Simulation summary

Task: estimate the r²SCAN result for the Ca-Pd-Au-Bi compound Ca2Pd5Au2Bi (space group P4/mbm, No. 127).
Answer: rigidity modulus 28 GPa and Young's modulus E 77 GPa

Task: estimate the r²SCAN result for Mg3Fe2H14 (magnesium iron hydride) (space group P-4, No. 81).
Answer: rigidity modulus 35 GPa and Young's modulus E 87 GPa

Task: estimate the r²SCAN result for HNb6Si4 (space group Pm, No. 6).
Answer: magnetization M 0.00 μB/atom

Q: What does r²SCAN give for the Hf-Ru-Cu compound HfRu5Cu2 (space group P3, No. 143) (nonmagnetic calculation)?
A: The D_calc is 11.87 g/cm3, the cohesive energy (E_coh) is 5.77 eV per atom and the density of states at the Fermi energy is 0.594 per eV per atom.

Task: estimate the r²SCAN+rVV10 result for Ge2In2S3 (space group P222_1, No. 17).
Answer: D_calc 4.48 g/cm3, ΔE vs. competing phases 197 meV/atom and cohesive energy (E_coh) 3.59 eV per atom

Task: estimate the r²SCAN result for CaI4Li4Te (space group P3m1, No. 156).
Answer: rigidity modulus 8 GPa and Young's modulus E 20 GPa

Q: What does r²SCAN+U give for ZnFeF5 (space group P-1)?
A: The magnetization M is 0.00 μB/atom.

Task: estimate the r²SCAN+rVV10 result for the Mg4Se3Te(11-23) surface (space group R3m, No. 160).
Answer: specific surface energy 0.68 J/m^2

Q: What does r²SCAN give for GeV2O7 (space group R-3c)?
A: The D_calc is 3.10 g/cm3, the ΔE vs. competing phases is 1 meV/atom and the cohesive energy (E_coh) is 5.59 eV per atom.

Q: What does r²SCAN give for Cl4F5K (space group I4/m, No. 87)?
A: The volume per atom is 21.1 A^3/atom.

Q: What does r²SCAN give for the Hf-Pt-Al compound HfPt4Al (space group I4/mmm, No. 139)?
A: The volume per atom is 15.4 A^3/atom.

Task: estimate the r²SCAN result for Hf5Nb3 (space group Pmmn).
Answer: D_calc 11.72 g/cm3, ΔE vs. competing phases 18 meV/atom, cohesive energy (E_coh) 6.37 eV per atom and density of states at the Fermi energy 0.89 per eV per atom

Task: estimate the r²SCAN with independent particles and HSE06's gap, at long wavelengths result for Li3Mo4N3O5 (space group C2/m, No. 12) (gap: HSE06, wavelength: 589, thickness: 500).
Answer: long-wavelength refractive index (IPA) 3.05 and long-wavelength birefringence in the independent-particle approximation 1.000

Q: What does r²SCAN give for LiInSe2 (space group Pmc21)?
A: The volume per atom is 26.3 A^3/atom.

Q: What does r²SCAN+rVV10 give for Mg5SiP2 (space group P21/c)?
A: The magnetization M is 0.00 μB/atom.

Q: What does r²SCANh give for Mg4Ga6Te13 (magnesium gallium telluride) (space group I-43m, No. 217)?
A: The formation energy per atom is -0.53 eV per atom.

Task: estimate the r²SCAN+rVV10 result for LiAgAl2Te4 (lithium silver aluminum telluride) (space group I-4, No. 82).
Answer: formation energy per atom -0.61 eV per atom

Q: What does r²SCAN+rVV10 give for KMoO6P (space group Fddd, No. 70)?
A: The volume per atom is 14.5 A^3/atom.

Task: estimate the r²SCAN+rVV10 result for As6Ge3S (space group C2/m, No. 12).
Answer: computed minimum direct energy gap 1.38 eV

Q: What does r²SCAN give for the (110) facet of Y-Fe-Co-Pb compound Y12FeCo4Pb (space group Immm, No. 71)?
A: The vacuum work function is 3.44 eV.

Q: What does r²SCAN give for the Na-Tc-Pb compound Na2TcPb (space group P-6m2, No. 187)?
A: The ΔE vs. competing phases is 70 meV/atom, the cohesive energy (E_coh) is 2.92 eV per atom and the density of states at the Fermi energy is 0.54 per eV per atom.

Q: What does r²SCAN give for Sr3TaO5 (strontium tantalum oxide) (space group P3, No. 143) (remark: the magnetic order is undecided)?
A: The max. atomic moment is 0.07 μB, the magnetization is 0.03 T and the magnitude of the spin polarisation of the Fermi-level density of states is 85 %.

Q: What does r²SCAN+rVV10 give for Au2ZrOSe4 (space group P1)?
A: The formation energy per atom is -1.01 eV per atom.

Q: What does r²SCAN give for Ti4Si (titanium silicide) (space group Fmmm, No. 69)?
A: The volume per atom is 16.4 A^3/atom.